Simulation summary

HSE06 ΔSCF on r2SCAN+rVV10 geometries run on α-cristobalite SiO2(101) with 4.9 single silanols per nm², C atom (in C9H17N2O3Zr; bonded to H, 2 C and Zr; C-C 1.38 to 1.42 Å, C-Zr 2.53 Å) of the adsorbed product of the step O-Zr(C5H5)(NMe2)2* + O3 → O-Zr(NMe2)2(C5H5O3)* (earlier: ZrCp(NMe2)3 binds at O-H and loses NMe2 as HNMe2), coverage 0.61 per nm² (remark: not checked against measurements; the product may have lower forms; less sure, as electrons probably drifted into a level that the hole pulls down) finished: core-level C 1s binding-energy shift relative to C bonded to H, 2 C and Zr in gaseous ZrCp(NMe2)3 = 1.31 eV
HSE06 ΔSCF on r2SCAN+rVV10 geometries run on amorphous HfO₂ with 6.7 OH groups/nm², C atom (in a molecule with no bond to the surface; bonded to O and Mo; one of 6 alike) of intact adsorbed Mo(CO)6, adsorbate coverage of 0.84 per nm² (remark: not checked against measurements; one small patch, and a learned potential made the glass; less sure, as electrons probably drifted into a level that the hole pulls down) finished: C 1s XPS binding-energy shift w.r.t. C bonded to O and Mo in gas-phase hexacarbonylmolybdenum(0) = -0.81 eV
PBEsol ΔSCF on r2SCAN+rVV10 geometries run on hydroxyl-covered monoclinic ZrO₂(-111) with a bridging OH density of 4.5 × 10¹⁴ cm⁻², C atom (bonded to H, 2 C and Ru; one of 4 alike) of intact adsorbed tricarbonyl(1,3-cyclohexadiene)ruthenium, adsorbate coverage of 0.75 per nm² (remark: not checked against measurements) finished: core-level C 1s binding-energy shift (relative to C bonded to H, 2 C and Ru in gaseous Ru(chd)(CO)3, a mean over 4 such atoms) = -0.85 eV